DFT results

| compound | symmetry | theory | net spin moment [μ_B/atom] |
|---|---|---|---|
| AcCu₈In₇O₁₆ | No. 63 | HSE06 | 0.00 |
| Ca₂Bi₂O₇ | No. 74 | r2SCAN | 0.00 |
| Cs₇NaPt₄Br₈Cl₁₆ | No. 35 | HSEsol | 0.00 |
| KBa(NH)(NH₂) | No. 11 | vdW-DF3-opt2 | 0.00 |